DFT results

rev-vdW-DF2 gives the (001) surface of RuIr (space group Pmmn) (4.7 Å film) a work function φ of 5.16 eV.
MS2 predicts that a nanosheet of TiHfSe4 (remark: doubtful: the average over energy may be far from the value at the Fermi level itself, and can even change the other way) has an electronic density of states near the Fermi level (within about 0.4 eV) of 0.127 states/eV per atom.
DFT (r2SCAN) gives the alpha-hafnium(10-10) surface (11.1 Å slab) a work function φ of 3.91 eV. In the lab, Hf (P63/mmc) shows a work function of 3.9 eV (commercially pure, 0.2-3% Zr).
DFT (PBE) predicts that BiNa2SbSe4 (space group Imma, no. 74) has a mean nearest-neighbour (NN) distance of antimony for a coordination number of 6 of 2.922 angstrom.
HSE06@PBE predicts that Hf3SSe5 (space group Cm, no. 8) has a calculated band-gap energy of 1.15 eV.
DFT (PBEsol) predicts that a neutral aluminum-site vacancy in AlGa2P3 (space group P3m1, no. 156) (24-atom supercell) has a calculated maximum gap around the Fermi energy of 1.278 eV and a calculated ε(lowest unoccupied) − ε(highest occupied) of 0.000 eV.
LAK predicts that GeHf2N4 (space group P2_1/m, no. 11) (remark: doubtful) has a reciprocal of the direction-averaged inverse hole effective mass of 1.334 m_0.
DFT (PBE) gives InAgKCsCl6 (space group F-43m, no. 216) (remark: doubtful: it includes the strain energy of another functional's geometry) an enthalpy of formation of -1.38 eV per atom.